Simulation summary

| Formula | Space group | Case | Method | Remark | Result | lab value |
|---|---|---|---|---|---|---|
| tantalum niobium carbide (Ta$_{4}$Nb$_{3}$C$_{7}$) | R$\bar{3}$m | germanium incorporated on the carbon sublattice (site 2 of 4), 3.57% Ge | r2SCAN | - | density of states within about 0.4 eV of the Fermi level 0.318 states/eV per atom | - |
| cubic barium zirconate | Pm$\bar{3}$m | phosphorus incorporated on the oxygen sublattice, 1 in 24 | r²SCAN+D3(BJ)-ATM | - | net spin moment of the cell 1 μB; largest spin moment on one atom 0.466 μB | - |
| La$_{2}$AgCu intermetallic | P4/mmm | - | PET-OMAD-S (machine-learned potential) | - | volume 24.6 Å³/atom | - |
| gold niobium telluride (Au$_{3}$NbTe$_{4}$) | P$\bar{4}$3m | - | DSH | - | calculated widest gap near the Fermi level 1.729 eV; calculated gap between filled and empty levels 1.729 eV | - |
| barium tin germanide (BaSn$_{2}$Ge$_{2}$) | I4/mmm | - | HSE06 | doubtful: it includes the strain energy of another functional's geometry | energy of formation -0.23 eV/atom | - |
| Mg$_{4}$LaIr$_{2}$ intermetallic | P4$_{2}$/mnm | (1 0 0) surface, 12.6 Å film | PET-MAD-S 1.6 (machine-learned potential) | - | surface energy 1.40 J/m2 | - |
| SrZnO$_{2}$ (strontium zinc oxide) | P3$_{1}$21 | nitrogen incorporated on the oxygen sublattice, 1 in 18 | HSE06 | - | calculated gap between filled and empty levels 2.255 eV; net spin moment of the cell 1 μB; largest spin moment on one atom 0.676 μB | - |
| tantalum molybdenum ruthenium germanide (TaMo$_{2}$RuGe$_{8}$) | Pm | neutral germanium vacancy (site 6 of 8), 24-atom cell | r²SCAN+rVV10 | - | density of states within about 0.4 eV of the Fermi level 0.381 states/eV per atom | - |
| InAlBP$_{3}$ | Pmn2$_{1}$ | - | HISS | - | mean electron mass 0.34 m_e | - |
| hcp nickel (10$\bar{1}$1) surface | - | 7.5 Å film | TASK | - | work function 4.52 eV | Ni (Fm-3m): work function = 5.35 eV |
| SrPb$_{3}$TiVO$_{8}$ | Amm2 | - | PBEsol | doubtful: the cell and its end members may not have kept one structure | energy of mixing from SrPb3V2O8 and SrPb3Ti2O8 in the Amm2 structure 10.29 meV/atom | - |
| AgCd2AlO4 | I-42m | (100) surface, 7.6 Å film | HSE06 | - | surface energy 1.22 J/m2 | - |
| Nb5AlSn2 | I4/mcm | (101) surface, 11.6 Å film | r2SCAN | - | calculated band gap 0.00 eV | - |
| MnCoPtGa intermetallic | - | slab cut parallel to the (110) plane, about 8 Å thick | r2SCAN | - | net moment 1.37 μB/atom | - |
| NbCuSe2 | P63mc | - | r2SCAN | - | lattice constant a 3.553 Å; lattice constant c 13.79 Å; density 6.923 g/cm³; mean distance to the nearest neighbour 2.415 Å; shortest distance between two atoms 2.314 Å | - |
| lanthanum indium germanide (La$_{6}$InGe$_{2}$) | P$\bar{6}$2m | - | HSE06 | - | energy of formation -0.63 eV/atom | - |